DFT results

## La$_3$Pt$_2$Si$_4$ (space group C2/m), La$_\text{Pt}^{0}$ center, 27 atoms per supercell, pure elements as reference
AM05 results
remark: doubtful: it includes the strain energy of another functional's geometry
energy of formation: 3.29 eV

## AgAu2InSb2 (space group P-4m2), neutral In vacancy, 24-atom cell
GAM results
average DOS within approximately ±0.4 eV of the Fermi level: 0.381 states/eV per atom